r²SCAN+D3(BJ) run on trigonal In₃AlGa₂P₆ (No. 157), under biaxial strain of +2% in the (0001) plane finished: volume per atom = 23.4 Å^3/atom
HSE03 run on rhombohedral ordered Al₀.₅In₁.₅O₃ (No. 146), under biaxial strain of +0.8% in the (0001) plane finished: theoretical band gap = 2.80 eV